First-principles data

Na6CdTe4 [P-42m] by r²SCAN+rVV10 (remark: without LO-TO splitting) => highest phonon wavenumber at q = 0 (without LO–TO splitting) 208 1/cm